Relaxed structures from a DFT study of interstitial H near the interface of pseudomorphic Al0.5Ga0.5N on GaN(0001)

They can include metastable forms and reference structures, such as a clean host or a free molecule. Learned potentials proposed many of the starting structures, and made any amorphous part.

A periodic cell (Al40Ga120HN160, charge +1), relaxed in r2SCAN:
321
Lattice="12.7344 0 0 0 11.0283 0 0 0 25.6158" pbc="T T T"
N 6.371 1.839 0.721
N 9.545 1.837 0.675
N 3.205 1.856 0.654
N 12.712 1.858 0.699
N 1.589 4.59 0.675
N 4.784 4.594 0.72
N 7.957 4.594 0.677
N 11.136 4.594 0.72
N 3.191 7.322 0.699
N 12.726 7.319 0.655
N 6.366 7.353 0.676
N 9.551 7.354 0.722
N 4.801 10.119 0.654
N 7.96 10.113 0.719
N 11.112 10.119 0.654
N 1.592 10.109 0.814
Ga 12.645 9.139 1.242
Ga 4.779 0.921 1.328
Ga 7.963 0.923 1.345
Ga 11.127 0.921 1.328
Ga 1.597 1.018 1.256
Ga 3.187 3.687 1.332
Ga 6.377 3.677 1.345
Ga 9.54 3.671 1.333
Ga 12.73 3.693 1.344
Ga 1.586 6.421 1.327
Ga 4.793 6.424 1.344
Ga 7.953 6.428 1.333
Ga 11.133 6.424 1.345
Ga 3.271 9.145 1.256
Ga 6.376 9.185 1.333
Ga 9.54 9.191 1.345
N 1.592 0.961 3.245
N 3.219 9.17 3.245
N 12.692 9.165 3.235
Ga 1.587 10.106 3.199
N 4.769 0.916 3.289
N 7.96 0.919 3.3
N 11.143 0.916 3.289
N 0.001 3.675 3.3
N 3.18 3.673 3.293
N 6.368 3.676 3.301
N 9.548 3.674 3.293
N 1.589 6.434 3.289
N 4.774 6.435 3.3
N 7.956 6.432 3.293
N 11.145 6.434 3.301
N 6.362 9.19 3.293
N 9.553 9.192 3.301
Ga 3.192 1.84 3.937
Ga 6.368 1.838 3.933
Ga 9.548 1.839 3.936
Ga 12.724 1.839 3.934
Ga 1.592 4.593 3.936
Ga 4.777 4.593 3.932
Ga 7.959 4.595 3.936
Ga 11.138 4.593 3.933
Ga 0.001 7.343 3.937
Ga 3.18 7.342 3.934
Ga 6.368 7.352 3.936
Ga 9.547 7.351 3.933
Ga 4.781 10.116 3.937
Ga 7.957 10.11 3.933
Ga 11.135 10.116 3.937
H 1.605 10.117 5.133
N 0.004 1.836 5.889
N 3.179 1.837 5.891
N 6.363 1.835 5.889
N 9.554 1.835 5.891
N 1.591 4.599 5.891
N 4.775 4.594 5.888
N 7.959 4.593 5.891
N 11.141 4.594 5.888
N 0 7.356 5.89
N 3.183 7.356 5.889
N 6.367 7.352 5.891
N 9.55 7.352 5.889
N 4.771 10.107 5.891
N 7.958 10.11 5.888
N 11.147 10.107 5.89
N 1.593 10.11 6.142
Ga 4.775 0.919 6.537
Ga 7.958 0.919 6.53
Ga 11.142 0.919 6.536
Ga 3.186 3.683 6.532
Ga 6.367 3.674 6.53
Ga 9.549 3.674 6.53
Ga 12.73 3.683 6.532
Ga 1.591 6.434 6.537
Ga 4.78 6.427 6.531
Ga 7.959 6.431 6.53
Ga 11.136 6.428 6.531
Ga 6.373 9.189 6.531
Ga 9.543 9.189 6.531
Ga 1.591 0.983 6.595
Ga 3.239 9.157 6.595
Ga 12.68 9.159 6.59
N 1.591 0.93 8.526
N 4.772 0.918 8.488
N 7.958 0.918 8.485
N 11.144 0.918 8.487
N 3.183 3.676 8.484
N 6.366 3.675 8.484
N 9.55 3.675 8.482
N 12.732 3.676 8.486
N 1.591 6.434 8.488
N 4.774 6.432 8.486
N 7.958 6.433 8.482
N 11.142 6.432 8.485
N 3.193 9.183 8.526
N 6.366 9.191 8.483
N 9.55 9.191 8.485
N 12.725 9.184 8.521
Ga 3.192 1.845 9.143
Ga 6.367 1.838 9.126
Ga 9.549 1.839 9.123
Ga 12.724 1.844 9.145
Ga 1.592 4.594 9.126
Ga 4.776 4.594 9.126
Ga 7.959 4.595 9.121
Ga 11.138 4.594 9.126
Ga 3.184 7.34 9.145
Ga 12.732 7.342 9.142
Ga 6.368 7.352 9.123
Ga 9.548 7.351 9.125
Ga 1.59 10.108 9.145
Ga 4.786 10.113 9.143
Ga 7.957 10.108 9.126
Ga 11.133 10.113 9.141
N 3.188 1.841 11.088
N 6.364 1.836 11.081
N 9.552 1.839 11.075
N 12.728 1.838 11.093
N 1.593 4.595 11.077
N 4.772 4.593 11.081
N 7.96 4.596 11.073
N 11.139 4.593 11.081
N 0.001 7.349 11.087
N 3.18 7.346 11.093
N 6.368 7.353 11.075
N 9.548 7.351 11.08
N 1.588 10.107 11.093
N 4.779 10.112 11.088
N 7.956 10.107 11.081
N 11.141 10.112 11.087
Ga 1.592 0.921 11.719
Ga 4.776 0.919 11.731
Ga 7.959 0.919 11.712
Ga 11.136 0.919 11.731
Ga -0.001 3.679 11.718
Ga 3.182 3.677 11.728
Ga 6.368 3.676 11.711
Ga 9.547 3.674 11.722
Ga 1.589 6.428 11.732
Ga 4.779 6.432 11.717
Ga 7.956 6.431 11.721
Ga 11.14 6.432 11.716
Ga 3.186 9.19 11.719
Ga 6.367 9.187 11.727
Ga 9.549 9.189 11.716
Ga 12.73 9.188 11.73
N 1.623 0.937 13.668
N 4.744 0.901 13.692
N 7.99 0.937 13.663
N 11.11 0.901 13.692
N 0.031 3.695 13.667
N 3.152 3.659 13.69
N 6.398 3.694 13.662
N 9.519 3.657 13.685
N 1.56 6.414 13.693
N 7.927 6.415 13.685
N 4.807 6.451 13.666
N 11.172 6.451 13.665
N 3.215 9.208 13.668
N 6.336 9.171 13.689
N 9.581 9.208 13.665
N 12.702 9.171 13.691
Ga 0 1.839 14.284
Al 3.183 1.838 14.272
Ga 6.369 1.839 14.282
Al 9.549 1.838 14.27
Al 1.591 4.595 14.274
Ga 4.777 4.595 14.283
Al 7.958 4.595 14.267
Ga 11.142 4.595 14.283
Al -0.001 7.351 14.272
Ga 3.185 7.352 14.284
Al 6.367 7.352 14.27
Ga 9.55 7.352 14.282
Ga 1.592 10.11 14.285
Al 4.776 10.109 14.272
Ga 7.96 10.11 14.283
Al 11.141 10.109 14.272
N 3.15 1.818 16.166
N 9.517 1.819 16.164
N 0.029 1.855 16.241
N 6.396 1.855 16.239
N 1.558 4.576 16.168
N 4.804 4.612 16.24
N 7.925 4.575 16.161
N 11.171 4.612 16.24
N 6.334 7.333 16.164
N 12.701 7.333 16.166
N 3.212 7.369 16.241
N 9.58 7.369 16.239
N 1.621 10.126 16.242
N 4.742 10.09 16.166
N 7.988 10.126 16.239
N 11.109 10.09 16.166
Al 1.595 0.921 16.805
Ga 4.767 0.914 16.808
Al 7.963 0.921 16.801
Ga 11.134 0.914 16.808
Al 0.003 3.678 16.803
Ga 3.176 3.671 16.807
Al 6.371 3.679 16.801
Ga 9.541 3.671 16.805
Ga 1.583 6.429 16.808
Al 4.779 6.435 16.803
Ga 7.95 6.427 16.805
Al 11.146 6.435 16.803
Al 3.187 9.193 16.805
Ga 6.358 9.185 16.807
Al 9.554 9.192 16.803
Ga 12.726 9.185 16.809
N 1.626 0.938 18.7
N 7.993 0.939 18.694
N 0.034 3.695 18.697
N 6.402 3.696 18.694
N 4.809 6.453 18.697
N 11.177 6.454 18.697
N 3.217 9.211 18.7
N 9.585 9.21 18.697
N 4.742 0.9 18.769
N 11.11 0.9 18.769
N 3.151 3.656 18.767
N 9.517 3.657 18.764
N 1.559 6.415 18.769
N 7.926 6.414 18.764
N 6.334 9.171 18.767
N 12.702 9.172 18.77
Ga 0.007 1.842 19.333
Al 3.178 1.835 19.333
Ga 6.375 1.843 19.329
Al 9.545 1.836 19.329
Al 1.587 4.592 19.328
Ga 4.783 4.598 19.329
Al 7.954 4.592 19.33
Ga 11.148 4.599 19.329
Al 6.363 7.349 19.329
Ga 3.191 7.357 19.333
Ga 9.556 7.356 19.329
Al 12.729 7.35 19.333
Ga 1.599 10.113 19.335
Al 4.77 10.105 19.333
Ga 7.966 10.114 19.329
Al 11.138 10.106 19.332
N 3.145 1.816 21.23
N 9.513 1.818 21.222
N 1.556 4.574 21.22
N 7.923 4.574 21.223
N 6.333 7.33 21.221
N 12.697 7.334 21.229
N 4.738 10.086 21.23
N 11.108 10.086 21.229
N 0.032 1.855 21.3
N 6.399 1.857 21.292
N 4.807 4.612 21.292
N 11.172 4.612 21.291
N 3.215 7.372 21.3
N 9.579 7.369 21.291
N 1.622 10.127 21.305
N 7.99 10.128 21.291
Ga 11.129 0.916 21.85
Ga 1.582 6.425 21.849
Al 1.595 0.92 21.865
Ga 4.77 0.916 21.85
Al 7.962 0.921 21.857
Al 0.002 3.682 21.854
Ga 3.175 3.675 21.852
Al 6.372 3.678 21.858
Ga 9.54 3.671 21.856
Al 4.783 6.434 21.854
Ga 7.95 6.426 21.857
Al 11.141 6.434 21.854
Al 3.187 9.193 21.865
Ga 6.362 9.182 21.852
Al 9.551 9.19 21.854
Ga 12.726 9.186 21.861
N 1.627 0.936 23.776
N 4.746 0.902 23.811
N 7.994 0.939 23.755
N 11.101 0.902 23.811
N 0.033 3.702 23.751
N 3.15 3.661 23.813
N 6.404 3.696 23.756
N 9.514 3.656 23.819
N 1.557 6.407 23.811
N 7.924 6.412 23.82
N 4.817 6.451 23.751
N 11.171 6.451 23.75
N 3.216 9.212 23.776
N 6.337 9.167 23.813
N 9.581 9.208 23.75
N 12.702 9.171 23.841
Al 3.195 1.846 24.371
Ga 6.376 1.843 24.381
Al 9.542 1.839 24.389
Ga 12.722 1.851 24.36
Al 1.589 4.59 24.386
Ga 4.784 4.597 24.379
Al 7.956 4.594 24.391
Ga 11.141 4.598 24.379
Ga 3.191 7.336 24.36
Al 6.367 7.35 24.389
Al 12.728 7.333 24.371
Ga 9.552 7.354 24.38
Ga 1.595 10.111 24.391
Al 4.788 10.114 24.371
Ga 7.963 10.112 24.379
Al 11.123 10.114 24.371

A periodic cell (Al40Ga120HN160, net moment 1 μB), relaxed in r2SCAN:
321
Lattice="12.7344 0 0 0 11.0283 0 0 0 25.6158" pbc="T T T"
N 3.205 1.855 0.649
N 12.726 7.32 0.649
N 4.8 10.119 0.649
N 11.113 10.119 0.649
N 6.371 1.84 0.717
N 9.545 1.837 0.67
N 12.712 1.857 0.694
N 1.589 4.59 0.669
N 4.784 4.594 0.715
N 7.956 4.594 0.672
N 11.136 4.594 0.715
N 3.19 7.323 0.694
N 6.366 7.352 0.671
N 9.551 7.354 0.717
N 7.96 10.113 0.715
N 1.593 10.11 0.796
Ga 12.65 9.142 1.242
Ga 4.778 0.92 1.328
Ga 7.964 0.923 1.345
Ga 11.128 0.92 1.327
Ga 1.597 1.012 1.257
Ga 3.186 3.686 1.332
Ga 6.376 3.677 1.346
Ga 9.54 3.671 1.333
Ga 12.731 3.692 1.344
Ga 1.586 6.422 1.327
Ga 4.793 6.426 1.345
Ga 7.953 6.428 1.333
Ga 11.134 6.425 1.345
Ga 3.266 9.148 1.257
Ga 6.375 9.185 1.333
Ga 9.541 9.191 1.345
N 1.593 0.963 3.241
N 3.222 9.169 3.241
N 12.69 9.164 3.231
Ga 1.587 10.106 3.231
N 4.77 0.916 3.287
N 7.96 0.919 3.298
N 11.143 0.916 3.287
N 0.001 3.676 3.298
N 3.182 3.674 3.29
N 6.369 3.676 3.299
N 9.548 3.673 3.291
N 1.589 6.434 3.286
N 4.775 6.434 3.298
N 7.956 6.432 3.291
N 11.145 6.434 3.298
N 6.363 9.19 3.291
N 9.552 9.192 3.299
Ga 3.192 1.84 3.938
Ga 6.368 1.838 3.934
Ga 9.549 1.839 3.937
Ga 12.724 1.84 3.935
Ga 1.592 4.593 3.937
Ga 4.777 4.594 3.933
Ga 7.959 4.595 3.937
Ga 11.138 4.593 3.934
Ga 0.001 7.342 3.938
Ga 3.18 7.342 3.935
Ga 6.369 7.352 3.937
Ga 9.548 7.351 3.934
Ga 4.781 10.115 3.938
Ga 7.957 10.109 3.934
Ga 11.135 10.115 3.938
H 1.607 10.117 5.146
N 0.003 1.836 5.891
N 3.178 1.837 5.893
N 6.362 1.835 5.89
N 9.553 1.835 5.892
N 1.591 4.599 5.892
N 4.775 4.594 5.889
N 7.958 4.593 5.892
N 11.14 4.594 5.889
N -0.001 7.357 5.892
N 3.183 7.356 5.891
N 6.366 7.353 5.892
N 9.549 7.352 5.89
N 4.77 10.107 5.893
N 7.958 10.11 5.889
N 11.146 10.107 5.892
N 1.593 10.11 6.157
Ga 4.775 0.919 6.538
Ga 7.957 0.919 6.532
Ga 11.142 0.919 6.538
Ga 3.186 3.683 6.533
Ga 6.367 3.674 6.531
Ga 9.549 3.674 6.532
Ga 12.73 3.683 6.533
Ga 1.591 6.435 6.539
Ga 4.779 6.427 6.533
Ga 7.958 6.431 6.531
Ga 11.136 6.428 6.532
Ga 6.373 9.189 6.533
Ga 9.543 9.189 6.532
Ga 1.591 0.986 6.6
Ga 3.24 9.156 6.6
Ga 12.678 9.158 6.595
N 1.591 0.931 8.533
N 4.773 0.918 8.492
N 7.958 0.918 8.489
N 11.144 0.918 8.492
N 3.184 3.676 8.488
N 6.367 3.675 8.488
N 9.55 3.675 8.486
N 12.733 3.676 8.49
N 1.592 6.434 8.492
N 4.774 6.432 8.49
N 7.959 6.433 8.486
N 11.142 6.432 8.489
N 3.194 9.183 8.533
N 6.367 9.191 8.487
N 9.55 9.191 8.489
N 12.724 9.184 8.527
Ga 3.193 1.846 9.145
Ga 6.367 1.837 9.127
Ga 9.55 1.839 9.125
Ga 12.724 1.844 9.148
Ga 1.592 4.594 9.127
Ga 4.776 4.594 9.128
Ga 7.959 4.595 9.123
Ga 11.138 4.594 9.128
Ga 3.185 7.34 9.148
Ga 12.732 7.342 9.144
Ga 6.369 7.352 9.124
Ga 9.548 7.351 9.127
Ga 1.59 10.108 9.147
Ga 4.787 10.113 9.145
Ga 7.957 10.108 9.127
Ga 11.133 10.113 9.143
N 3.188 1.841 11.094
N 6.364 1.836 11.086
N 9.551 1.839 11.08
N 12.727 1.838 11.099
N 1.592 4.595 11.082
N 4.772 4.593 11.086
N 7.96 4.596 11.078
N 11.138 4.593 11.086
N 0.001 7.349 11.093
N 3.18 7.346 11.099
N 6.368 7.353 11.08
N 9.547 7.351 11.085
N 1.588 10.107 11.099
N 4.779 10.112 11.094
N 7.955 10.107 11.086
N 11.14 10.112 11.093
Ga 1.592 0.922 11.72
Ga 4.776 0.919 11.732
Ga 7.959 0.919 11.713
Ga 11.136 0.919 11.732
Ga -0.001 3.679 11.719
Ga 3.181 3.677 11.729
Ga 6.368 3.676 11.712
Ga 9.546 3.674 11.722
Ga 1.588 6.428 11.733
Ga 4.779 6.432 11.717
Ga 7.956 6.431 11.722
Ga 11.139 6.432 11.717
Ga 3.185 9.189 11.72
Ga 6.367 9.187 11.728
Ga 9.548 9.189 11.717
Ga 12.729 9.187 11.73
N 1.623 0.938 13.672
N 4.744 0.901 13.697
N 7.99 0.937 13.667
N 11.11 0.901 13.696
N 0.031 3.695 13.671
N 3.152 3.659 13.695
N 6.398 3.694 13.666
N 9.519 3.657 13.69
N 1.56 6.414 13.698
N 7.927 6.414 13.69
N 4.808 6.451 13.67
N 11.172 6.451 13.67
N 3.215 9.208 13.672
N 6.336 9.171 13.694
N 9.581 9.208 13.67
N 12.702 9.171 13.696
Ga 0 1.839 14.284
Al 3.183 1.838 14.272
Ga 6.369 1.839 14.282
Al 9.549 1.838 14.27
Al 1.591 4.595 14.274
Ga 4.777 4.595 14.282
Al 7.958 4.595 14.267
Ga 11.142 4.595 14.282
Ga 3.185 7.352 14.284
Al 6.368 7.351 14.271
Ga 9.55 7.352 14.282
Al 12.733 7.351 14.272
Ga 1.592 10.11 14.284
Al 4.776 10.109 14.272
Ga 7.96 10.11 14.282
Al 11.141 10.109 14.272
N 3.15 1.818 16.168
N 9.517 1.819 16.165
N 0.029 1.855 16.243
N 6.396 1.855 16.241
N 1.558 4.575 16.169
N 4.804 4.612 16.241
N 7.925 4.575 16.163
N 11.171 4.612 16.241
N 6.333 7.332 16.166
N 12.7 7.333 16.167
N 3.212 7.369 16.243
N 9.579 7.369 16.241
N 1.621 10.126 16.243
N 4.742 10.09 16.167
N 7.988 10.126 16.241
N 11.109 10.09 16.167
Al 1.595 0.921 16.803
Ga 4.767 0.914 16.806
Al 7.962 0.921 16.8
Ga 11.134 0.914 16.806
Al 0.003 3.678 16.801
Ga 3.176 3.671 16.805
Al 6.371 3.678 16.8
Ga 9.541 3.671 16.803
Ga 1.583 6.429 16.806
Al 4.779 6.435 16.801
Ga 7.95 6.427 16.803
Al 11.146 6.435 16.801
Al 3.187 9.193 16.803
Ga 6.359 9.185 16.805
Al 9.554 9.192 16.801
Ga 12.726 9.185 16.806
N 1.626 0.938 18.698
N 7.993 0.939 18.693
N 0.034 3.695 18.695
N 6.402 3.696 18.693
N 4.809 6.453 18.695
N 11.177 6.453 18.695
N 3.217 9.211 18.698
N 9.585 9.21 18.695
N 4.742 0.9 18.767
N 11.11 0.9 18.767
N 3.151 3.656 18.765
N 9.517 3.657 18.763
N 1.559 6.415 18.767
N 7.926 6.413 18.762
N 6.334 9.171 18.765
N 12.702 9.172 18.768
Ga 0.007 1.842 19.33
Al 3.178 1.835 19.331
Ga 6.375 1.843 19.327
Al 9.544 1.836 19.327
Al 1.587 4.592 19.325
Ga 4.783 4.598 19.327
Al 7.954 4.592 19.328
Ga 11.148 4.599 19.327
Al 6.363 7.349 19.327
Ga 3.191 7.357 19.33
Ga 9.556 7.356 19.327
Al 12.729 7.35 19.33
Ga 1.599 10.113 19.332
Al 4.77 10.105 19.331
Ga 7.966 10.114 19.327
Al 11.138 10.106 19.33
N 3.145 1.817 21.225
N 9.512 1.818 21.218
N 1.555 4.574 21.216
N 7.923 4.574 21.22
N 6.333 7.33 21.218
N 12.697 7.333 21.224
N 4.738 10.087 21.225
N 11.107 10.087 21.224
N 0.032 1.855 21.295
N 6.399 1.857 21.288
N 4.808 4.612 21.288
N 11.171 4.612 21.288
N 3.215 7.371 21.295
N 9.579 7.369 21.288
N 1.622 10.127 21.299
N 7.99 10.128 21.288
Ga 4.77 0.915 21.848
Ga 11.129 0.916 21.848
Ga 3.175 3.674 21.85
Ga 1.582 6.425 21.847
Al 1.595 0.92 21.862
Al 7.962 0.921 21.855
Al 0.002 3.682 21.852
Al 6.372 3.678 21.856
Ga 9.54 3.671 21.855
Al 4.783 6.434 21.852
Ga 7.949 6.426 21.856
Al 11.142 6.434 21.852
Al 3.187 9.193 21.862
Ga 6.361 9.182 21.85
Al 9.551 9.19 21.852
Ga 12.725 9.185 21.859
N 0.034 3.702 23.745
N 4.817 6.451 23.746
N 11.172 6.451 23.745
N 9.581 9.208 23.745
N 1.627 0.937 23.768
N 4.746 0.902 23.806
N 7.994 0.939 23.75
N 11.101 0.902 23.805
N 3.15 3.661 23.808
N 6.404 3.696 23.751
N 9.514 3.656 23.814
N 1.556 6.407 23.805
N 7.924 6.412 23.815
N 3.216 9.212 23.768
N 6.337 9.167 23.808
N 12.701 9.171 23.832
Al 3.194 1.845 24.369
Ga 6.376 1.843 24.381
Al 9.543 1.838 24.388
Ga 12.723 1.851 24.359
Al 1.588 4.59 24.385
Ga 4.784 4.597 24.379
Al 7.955 4.594 24.39
Ga 11.142 4.598 24.379
Ga 3.191 7.337 24.359
Al 6.367 7.35 24.387
Al 12.728 7.334 24.369
Ga 9.553 7.354 24.38
Ga 1.596 10.112 24.39
Al 4.787 10.114 24.369
Ga 7.963 10.112 24.379
Al 11.124 10.114 24.369

A periodic cell (Al40Ga120HN160, net moment 1 μB), relaxed in r2SCAN:
321
Lattice="12.7344 0 0 0 11.0283 0 0 0 25.6158" pbc="T T T"
N 0.004 1.835 0.72
N 3.185 1.833 0.673
N 6.374 1.836 0.718
N 9.553 1.835 0.674
N 1.591 4.586 0.669
N 4.782 4.586 0.713
N 7.961 4.592 0.673
N 11.147 4.594 0.72
N -0.001 7.35 0.672
N 3.191 7.349 0.725
N 6.377 7.352 0.667
N 9.558 7.352 0.719
N 1.595 10.109 0.718
N 4.782 10.109 0.669
N 7.967 10.109 0.719
N 11.146 10.105 0.675
Ga 1.599 0.921 1.34
Ga 4.775 0.916 1.327
Ga 7.97 0.92 1.341
Ga 11.139 0.912 1.33
Ga 0.005 3.674 1.341
Ga 3.18 3.668 1.324
Ga 6.38 3.674 1.337
Ga 9.549 3.67 1.329
Ga 1.581 6.42 1.309
Ga 4.8 6.425 1.308
Ga 7.962 6.427 1.326
Ga 11.15 6.433 1.341
Ga 3.195 9.202 1.322
Ga 6.369 9.188 1.324
Ga 9.561 9.191 1.342
Ga 12.732 9.185 1.33
N 1.598 0.916 3.298
N 4.777 0.917 3.288
N 7.965 0.918 3.296
N 11.143 0.913 3.29
N 0.003 3.672 3.297
N 3.183 3.671 3.287
N 6.374 3.673 3.294
N 9.551 3.672 3.289
N 1.595 6.422 3.279
N 4.812 6.414 3.273
N 7.965 6.43 3.287
N 11.15 6.43 3.298
N 0.007 9.183 3.295
N 3.197 9.19 3.287
N 6.371 9.19 3.286
N 9.559 9.19 3.297
Ga 3.224 7.325 3.773
Ga 3.188 1.834 3.93
Ga 6.373 1.835 3.923
Ga 9.555 1.836 3.931
Ga 12.733 1.832 3.925
Ga 1.592 4.584 3.924
Ga 4.779 4.579 3.913
Ga 7.964 4.594 3.928
Ga 11.142 4.589 3.928
Ga 0.001 7.345 3.926
Ga 6.385 7.357 3.916
Ga 9.555 7.352 3.925
Ga 1.597 10.111 3.922
Ga 4.787 10.113 3.924
Ga 7.967 10.11 3.926
Ga 11.148 10.107 3.932
H 2.212 7.921 5.502
N 3.054 7.423 5.835
N 3.184 1.835 5.889
N 9.55 1.839 5.888
N 12.727 1.826 5.884
N 6.369 1.853 5.883
N 1.579 4.562 5.886
N 4.751 4.612 5.877
N 7.951 4.603 5.886
N 11.136 4.594 5.887
N 0.006 7.342 5.896
N 6.343 7.366 5.878
N 9.541 7.356 5.884
N 1.605 10.101 5.894
N 4.8 10.133 5.886
N 7.963 10.114 5.885
N 11.148 10.103 5.89
Ga 1.584 0.926 6.529
Ga 4.788 0.946 6.531
Ga 7.96 0.925 6.527
Ga 11.136 0.913 6.528
Ga 3.175 3.663 6.534
Ga 6.367 3.683 6.525
Ga 9.543 3.676 6.526
Ga 12.71 3.652 6.53
Ga 4.825 6.406 6.541
Ga 7.957 6.437 6.524
Ga 11.123 6.431 6.527
Ga 6.381 9.205 6.533
Ga 9.551 9.193 6.528
Ga 12.731 9.19 6.542
Ga 1.502 6.326 6.603
Ga 3.234 9.319 6.605
N 1.587 0.92 8.486
N 4.774 0.924 8.485
N 7.953 0.924 8.484
N 11.137 0.919 8.483
N 3.176 3.676 8.485
N 6.356 3.686 8.48
N 9.543 3.68 8.481
N 12.726 3.674 8.487
N 1.579 6.423 8.514
N 4.751 6.447 8.466
N 7.946 6.439 8.478
N 11.134 6.434 8.485
N -0.001 9.189 8.491
N 3.187 9.203 8.518
N 6.365 9.196 8.484
N 9.547 9.192 8.485
Ga 3.181 1.837 9.127
Ga 6.365 1.846 9.125
Ga 9.547 1.842 9.12
Ga 12.725 1.835 9.128
Ga 1.583 4.576 9.146
Ga 4.763 4.594 9.126
Ga 7.954 4.6 9.12
Ga 11.132 4.595 9.125
Ga 3.168 7.358 9.136
Ga 6.363 7.363 9.123
Ga 9.54 7.355 9.124
Ga 12.715 7.357 9.138
Ga 1.577 10.119 9.142
Ga 4.791 10.125 9.146
Ga 7.959 10.115 9.125
Ga 11.137 10.112 9.125
N 3.181 1.841 11.079
N 6.36 1.842 11.082
N 9.548 1.841 11.075
N 12.726 1.837 11.084
N 1.587 4.594 11.089
N 4.765 4.599 11.079
N 7.954 4.599 11.073
N 11.134 4.595 11.082
N 3.173 7.353 11.084
N 6.359 7.355 11.072
N 9.54 7.352 11.081
N 12.728 7.355 11.085
N 1.583 10.11 11.091
N 4.776 10.115 11.089
N 7.952 10.11 11.082
N 11.139 10.111 11.078
Ga 1.588 0.924 11.717
Ga 4.771 0.924 11.728
Ga 7.956 0.923 11.711
Ga 11.134 0.919 11.723
Ga 3.178 3.675 11.727
Ga 6.364 3.681 11.71
Ga 9.542 3.676 11.72
Ga 12.725 3.676 11.717
Ga 1.582 6.432 11.727
Ga 4.77 6.437 11.715
Ga 7.95 6.433 11.72
Ga 11.134 6.434 11.714
Ga 3.18 9.195 11.717
Ga 6.364 9.191 11.726
Ga 9.547 9.192 11.712
Ga 12.725 9.191 11.729
N 1.621 0.939 13.668
N 4.741 0.903 13.692
N 7.987 0.939 13.664
N 11.107 0.902 13.689
N 0.027 3.695 13.668
N 3.15 3.659 13.691
N 6.395 3.697 13.663
N 9.515 3.659 13.687
N 1.557 6.416 13.691
N 7.923 6.417 13.686
N 4.803 6.453 13.665
N 11.17 6.452 13.666
N 3.212 9.21 13.667
N 6.334 9.172 13.69
N 9.579 9.21 13.664
N 12.7 9.173 13.692
Al 3.181 1.839 14.272
Ga 6.367 1.841 14.281
Al 9.547 1.839 14.268
Ga 12.731 1.839 14.283
Al 1.588 4.595 14.271
Ga 4.774 4.597 14.282
Al 7.955 4.597 14.268
Ga 11.139 4.597 14.282
Ga 3.181 7.354 14.284
Al 6.364 7.353 14.27
Ga 9.548 7.354 14.281
Al 12.73 7.353 14.271
Ga 1.59 10.111 14.283
Al 4.773 10.111 14.27
Ga 7.958 10.112 14.281
Al 11.139 10.11 14.27
N 3.148 1.819 16.166
N 9.515 1.819 16.163
N 0.027 1.855 16.241
N 6.395 1.856 16.239
N 1.556 4.576 16.165
N 4.803 4.613 16.24
N 7.923 4.577 16.163
N 11.17 4.612 16.24
N 6.332 7.333 16.164
N 12.699 7.333 16.165
N 3.211 7.37 16.241
N 9.578 7.37 16.239
N 1.62 10.127 16.241
N 4.74 10.09 16.164
N 7.987 10.127 16.239
N 11.107 10.09 16.164
Al 1.594 0.922 16.803
Ga 4.766 0.915 16.806
Al 7.962 0.922 16.802
Ga 11.132 0.915 16.806
Al 0.002 3.679 16.802
Ga 3.174 3.672 16.807
Al 6.37 3.679 16.802
Ga 9.54 3.672 16.806
Ga 1.582 6.429 16.807
Al 4.778 6.436 16.803
Ga 7.949 6.429 16.806
Al 11.144 6.436 16.802
Al 3.186 9.193 16.803
Ga 6.358 9.186 16.806
Al 9.553 9.193 16.802
Ga 12.724 9.186 16.807
N 1.626 0.939 18.696
N 7.994 0.939 18.695
N 0.034 3.696 18.695
N 6.402 3.696 18.695
N 4.81 6.453 18.696
N 11.177 6.453 18.695
N 3.218 9.21 18.696
N 9.585 9.21 18.695
N 4.743 0.9 18.765
N 11.11 0.9 18.765
N 3.151 3.657 18.766
N 9.518 3.657 18.765
N 1.559 6.414 18.766
N 7.926 6.414 18.765
N 6.335 9.171 18.765
N 12.702 9.171 18.766
Ga 0.007 1.842 19.332
Al 3.179 1.835 19.331
Ga 6.375 1.842 19.332
Al 9.546 1.835 19.331
Al 1.587 4.592 19.332
Ga 4.783 4.599 19.332
Al 7.955 4.592 19.331
Ga 11.149 4.599 19.332
Al 6.363 7.349 19.332
Al 12.729 7.349 19.332
Ga 3.191 7.356 19.333
Ga 9.558 7.356 19.332
Ga 1.599 10.113 19.333
Al 4.771 10.106 19.332
Ga 7.967 10.113 19.332
Al 11.138 10.106 19.331
N 3.149 1.816 21.222
N 9.517 1.816 21.223
N 1.557 4.573 21.224
N 7.925 4.573 21.222
N 6.333 7.33 21.224
N 12.7 7.33 21.224
N 4.741 10.088 21.223
N 11.108 10.088 21.223
N 0.032 1.855 21.293
N 6.4 1.855 21.292
N 4.808 4.612 21.294
N 11.175 4.612 21.293
N 3.216 7.369 21.295
N 9.584 7.369 21.293
N 1.624 10.126 21.294
N 7.992 10.126 21.293
Al 1.597 0.92 21.86
Ga 4.768 0.913 21.858
Al 7.965 0.92 21.86
Ga 11.135 0.912 21.86
Al 0.004 3.677 21.86
Ga 3.175 3.669 21.857
Al 6.374 3.677 21.859
Ga 9.543 3.669 21.859
Ga 1.584 6.427 21.86
Al 4.782 6.434 21.861
Ga 7.953 6.426 21.858
Al 11.148 6.434 21.86
Al 3.189 9.192 21.861
Ga 6.361 9.185 21.857
Al 9.557 9.192 21.861
Ga 12.726 9.184 21.859
N 1.63 0.938 23.755
N 4.744 0.898 23.816
N 7.998 0.938 23.754
N 11.111 0.897 23.819
N 0.037 3.694 23.754
N 3.151 3.653 23.816
N 6.408 3.694 23.753
N 9.519 3.654 23.818
N 1.56 6.411 23.82
N 7.929 6.411 23.816
N 4.815 6.452 23.756
N 11.181 6.452 23.755
N 3.222 9.21 23.757
N 6.337 9.17 23.816
N 9.59 9.209 23.755
N 12.702 9.169 23.818
Ga 0.006 1.839 24.384
Al 3.183 1.833 24.389
Ga 6.376 1.838 24.382
Al 9.551 1.835 24.392
Al 1.59 4.588 24.387
Ga 4.784 4.591 24.376
Al 7.96 4.591 24.39
Ga 11.15 4.596 24.383
Al 12.732 7.349 24.389
Ga 3.191 7.353 24.38
Al 6.372 7.35 24.384
Ga 9.56 7.354 24.383
Ga 1.597 10.111 24.38
Al 4.778 10.107 24.386
Ga 7.969 10.111 24.382
Al 11.143 10.106 24.392
